DFT results

Q: What does PBEsol give for Al₃InO₆ (R3̄, No. 148)?
A: The static dielectric constant is 9.

Task: estimate the PBE result for Zn₃CaO₄ (Amm2, No. 38) (remark: doubtful).
Answer: static dielectric constant 10

Q: What does PBEsol give for B3 beryllium sulphide?
A: The static dielectric constant is 7.

Q: What does PBEsol give for AlGaPAs (Pmm2, No. 25)?
A: The static dielectric constant is 12.

Q: What does PBE give for CdIn2S4 (Fd-3m) (remark: doubtful)?
A: The static dielectric constant is 14.
Experiment gives it a static permittivity of 17.

Q: What does PBE give for tellurium trioxide (TeO₃) (R3̄c, No. 167) (remark: doubtful)?
A: The static dielectric constant is 15.

Task: estimate the PBEsol result for GaAlO₃ (R32, No. 155).
Answer: static dielectric constant 13

Q: What does PBE+D3(BJ) give for MoWS₂Se₂ (P6̄m2, No. 187) (-4.5% biaxial strain parallel to (0001), zero out-of-plane strain)?
A: The static dielectric constant is 14.